DFT results

[r2SCAN on HSE06 geometries] silicon (Si), (Na_i–Au_Si) defect complex, charge -1, spin 1/2, about C1 symmetry, nucleus: Si with 3 Si at 2.32 to 2.40 Å, 1 Au at 2.46 Å and 1 Na at 2.76 Å, 3.85 Å from the atom with the most spin (remark: rough, as it's sensitive to the k-mesh; the isotropic part lacks core polarization): ²⁹Si a_iso = -31.8 MHz, axial component b of the ²⁹Si hyperfine tensor (A∥ = a + 2b) = -7.58 MHz
[ωB97M-V/SMD//B3LYP-D4 with 12 explicit outer waters] the aqueous equilibrium [Zr(OH)4(H2O)2] + C6H9NO6 ⇌ [Zr(C6H6NO6)(OH)(H2O)3] + 2 H2O, ligand, in any protonation state: nitrilotriacetate (remark: not checked against measurements, and ωB97M-V/SMD's mean absolute error on binding constants is 2.5 log units; a structure keeps a stray imaginary mode): log K value for the reaction at 25 °C = 21.9, standard Gibbs free energy change for the reaction at 25 °C = -125.2 kJ/mol
[rev-vdW-DF2] CHOH adsorbed on Ru(10-15) precovered with 2.4 Me-amd per nm², 1.69 nm² cell, Me-amd: N,N'-dimethylacetamidinate: net QTAIM charge on the adsorbate = -0.38 e, change in surface work function after adsorption = -0.01 eV, highest unscaled harmonic adsorbate frequency ω_max = 3285 cm^-1
[HSE06 on r2SCAN+rVV10 geometries] wurtzite AlN with Mg on 8.33% of the cation sites and Zr on 8.33% of the cation sites, (0001) film at +2% biaxial strain, one quasi-random Al40Mg4Zr4N48 cell, uniform polarization reversal through the layered hexagonal structure (remark: not checked against measurements): polarization switching barrier = 191.2 meV per formula unit
[DFT-r2SCAN] tungsten carbide (WC) (space group P-6m2, No. 187), WC-type, (11-22)[11-2-3] shear, other stress components relaxed (remark: not checked against measurements): engineering shear strain at peak shear stress = 28 %
[r2SCAN+rVV10] wurtzite CdS (space group P63mc), Se on S's site: Bader charge on Se for defect charge state q = 0 = -0.83 e
[DFT-r2SCAN] an extra Bi atom in amorphous Ru50Ta50, relaxed from the largest voids, mean over sites (remark: a learned potential made the glass): Bader charge of Bi at the transition state of the easiest hop = -0.31 e, atoms-in-molecules (AIM) volume of Bi at the saddle of the easiest diffusion jump = 21.5 Å³, magnetic moment of Bi at the saddle point of the lowest-barrier hop = 0 μB, nearest-neighbor distance of Bi at the saddle point of the lowest-barrier hop = 2.62 Å
[rev-vdW-DF2//r2SCAN+rVV10] bare α-Al2O3(0001), reaction Zr(NEtMe)4 → Zr(NEtMe)3* + NEtMe* (dissociative adsorption), slab area 1.37 nm² per cell (remark: r2SCAN+rVV10 missed its lab check on barriers): E_act (adsorbed reactants → TS) = 0.67 eV, transition state energy ETS referenced to the non-interacting reactants = -5.31 eV, reverse barrier = 0.09 eV
[r2SCAN+rVV10] InN(0001) with co-adsorbed H on surrounding sites, reaction AlCH3(g) + NH2* → NH(AlH(CH3))* (insertion in a surface bond) at a surface In atom, 3/4 ML H, with an H-terminated In neighbour, 1.30 nm² supercell (remark: not checked against measurements; the path was followed in a higher electronic state; the surface rearranged as it relaxed): relative energy of the transition state (zero = separated reactants) = -2.38 eV, backward barrier from an intermediate = 0.81 eV
[TASK] interstitial H near the pseudomorphic Al0.5Ga0.5N/GaN(0001) interface, in GaN, 2.7 Å from the Ga-face GaN(0001)/Al0.5Ga0.5N interface (no. 1), bonded to 1 N for q = +1 and 3 Ga for q = -1 (remark: one site in one model; its depth differs with its charge; the same calculation in HSE06 missed its lab check): +1/-1 CTL relative to the GaN VBM = 2.43 eV
[r2SCAN with half a core hole] amorphous Ga-Zn mixed oxide with a molar Ga-to-Zn ratio of 1:1, O atom (neighbours Ga at 1.83 Å (which has 4 O), Zn at 1.89 Å (4 O), Ga at 1.90 Å (5 O)), pristine, quenched model 4, 1 eV broadening, energies calibrated against the measured ZnO peak (remark: such values missed their lab check; a learned potential made the glass): E_peak (O K-edge XAS, peak 5 of 5) = 545.3 eV
[RPBE//rev-vdW-DF2] adsorbed HCOOH splitting into adsorbed HCO and OH on Ir(111) predosed with 1.9 (Cp) per nm², cell cross-section 1.61 nm^2 (remark: the layer has a lower arrangement that the search missed; the reactant is unbound in this method, so this means little): forward barrier Ea,fwd, referenced to the adsorbed reactant = 0.45 eV
[PBEsol + defect scattering theory] Os2Al3 (space group I4/mmm, No. 139), (V_Al–O_i) defect complex, vacant Al 2a site (remark: not checked against measurements; only metastable, as the same atoms are lower as a pair): direction-averaged residual resistivity per atomic percent in the dilute limit = 60.1 μΩ cm per at.%
[ωB97M-V//ωB97X-D3(BJ)] gas-phase addition MoO2Cl2 + SiH3N(CH3)2 → MoO(N(CH3)2)(SiH3O)Cl2: Eckart κ(T) for the highest transition state at T = 100 °C = 1, Eckart κ(T) for the highest transition state at T = 200 °C = 1, Eckart κ(T) for the highest transition state at T = 300 °C = 1, Eckart κ(T) for the highest transition state at T = 400 °C = 1
[LC-ωPBE-D3(BJ)/SMD//B3LYP-D4] aqueous cleavage of the Si-O bond of SiF3-OAl(OH)3⁻ (a cluster model of a silicate of Al) by water, extra explicit H2O: 3, medium: pure water, path: associative, not the lowest found (remark: this method missed its lab check; the metal has fewer neighbors than in many solids, so may react far more easily than its film; the metal may hold too few waters; forms with a further bridge, which can be much lower, were left out): ΔG‡(25 °C, largest rise from reactants or any earlier minimum) = 55.6 kJ/mol
[DFT-r2SCAN] symmetric tilt Σ3 (111)[1-10] grain boundary in CsCl-type RuAl, stretched perpendicular to the GB plane at 0 K, in-plane lattice parameters fixed, bicrystal of 28 sites, 4.2 Å minimum width, GBs 12 Å apart, energy cutoff of 450 eV, strain measured from the undoped bicrystal length, tension taken as positive: σnn(ε = 16.5%) = 28.6 GPa